clean RuAl(110), surface Al atom (bonded to 6 Ru and 2 Al, and to Mo of the adsorbate; 0.3 Å below the adsorbate-free surface's top heavy atom) beside intact adsorbed MoCl5, surface coverage 1.00 nm⁻² by r2SCAN ΔSCF on r2SCAN+rVV10 geometries (remark: its lab check passed, but had no case like this; its calibration, in a metal, may not carry over; at best metastable, as a reacted form is lower) → core-level Al 2p3/2 binding energy (from the Fermi level, calibrated to one measured line) 71.42 eV